Task: estimate the r²SCAN result for Sc8Ag4ZnCd3 (Fmm2).
Answer: formation energy -0.32 eV per atom

Q: What does PBEsol give for ordered Ba2.5Sr0.5S2O (#12)?
A: The formation energy is -2.23 eV per atom.

Task: estimate the PET-OMat-S (machine-learned potential) result for ordered SrZnIn0.5Ga2.5 (#5).
Answer: formation energy -0.37 eV per atom

Q: What does LDA give for InSb5Te9 (#8) (remark: doubtful: it includes the strain energy of another functional's geometry)?
A: The formation energy is -0.14 eV per atom.

Task: estimate the HSE06 result for BaGa2O4 (barium gallium oxide) (#182).
Answer: formation energy -2.29 eV per atom

Q: What does r²SCAN give for Al4PAs3 (P3m1)?
A: The formation energy is -0.65 eV per atom.

Task: estimate the r2SCAN+D3(BJ) result for In5Ga3Te2Se4S2 (Pm).
Answer: formation energy -0.60 eV per atom

Task: estimate the OFR2 result for ordered Pt2CuIn0.5Ga0.5 (#139).
Answer: formation energy -0.42 eV per atom

Task: estimate the LDA result for AlGaMgSe2S2 (#5).
Answer: formation energy -1.00 eV per atom

Q: What does SOGGA give for In3As2P (Cmc21)?
A: The formation energy is -0.14 eV per atom.

Task: estimate the LDA result for m-VLaO4 (remark: doubtful: it includes the strain energy of another functional's geometry).
Answer: formation energy -3.27 eV per atom

Task: estimate the HSE06 result for Pd2Au2AgCu2 (C2/m) (remark: doubtful: it includes the strain energy of another functional's geometry).
Answer: formation energy -0.15 eV per atom

Task: estimate the SOGGA result for Ru2Ir2CuAl3 intermetallic (#166) (remark: doubtful: it includes the strain energy of another functional's geometry).
Answer: formation energy -0.51 eV per atom

Q: What does rVV10 give for a sheet of NbCoTe2 (niobium cobalt telluride) (#64) (1 layer)?
A: The formation energy is -0.20 eV per atom.

Q: What does SCAN+rVV10 give for HgAl2SnO6 (mercury aluminum tin oxide) (#148)?
A: The formation energy is -2.22 eV per atom.

Q: What does SevenNet-l3i5 (machine-learned potential) give for ordered Hf0.75Zr0.25CoNiIn (#215)?
A: The formation energy is -0.37 eV per atom.

Q: What does r²SCAN give for Sc2SSe2 (#71)?
A: The formation energy is -2.03 eV per atom.

Q: What does r²SCAN give for Sr2OTe (Cmcm)?
A: The formation energy is -2.44 eV per atom.

Q: What does r²SCAN give for BaPbRu2O6 (P3m1)?
A: The formation energy is -1.57 eV per atom.

Q: What does rVV10 give for Rh12CoNi3 intermetallic (#123) (remark: doubtful: it includes the strain energy of another functional's geometry)?
A: The formation energy is 0.06 eV per atom.

Q: What does PET-OMat-S (machine-learned potential) give for PdNiIn3 intermetallic (#164)?
A: The formation energy is -0.31 eV per atom.

Task: estimate the r²SCAN result for ordered Cs2La2Bi2Se0.5S0.5 (#65).
Answer: formation energy -1.25 eV per atom

Q: What does PET-OMat-S (machine-learned potential) give for ordered PbS0.5Se0.25Te0.25 (#12)?
A: The formation energy is -0.50 eV per atom.

Q: What does r²SCAN give for ordered ZrCuSi0.25Ge0.75As (#121)?
A: The formation energy is -0.67 eV per atom.

Q: What does r²SCAN give for La2Pt6Ga (C2/m)?
A: The formation energy is -1.05 eV per atom.

Task: estimate the revTPSS result for SnAgCuS2Se (#4) (remark: doubtful: it includes the strain energy of another functional's geometry).
Answer: formation energy -0.19 eV per atom

Task: estimate the HSE06 result for ordered CsI1.5Br0.5 (#8).
Answer: formation energy -1.30 eV per atom

Q: What does MACE-MPA-0 (machine-learned potential) give for Ti4MoWCr6 (I4/mmm)?
A: The formation energy is 0.03 eV per atom.

Task: estimate the OFR2 result for Fe4Al3 (I4/mmm) (remark: doubtful: it includes the strain energy of another functional's geometry).
Answer: formation energy -0.21 eV per atom

Q: What does AM05 give for Sr2Au3Ga6 (P-62m) (remark: doubtful: it includes the strain energy of another functional's geometry)?
A: The formation energy is -0.51 eV per atom.

Task: estimate the PET-OMat-S (machine-learned potential) result for TiNi2Si3 (I4/mmm).
Answer: formation energy -0.53 eV per atom

Task: estimate the r²SCAN result for ordered CaAs0.25P1.75 (#8).
Answer: formation energy -0.86 eV per atom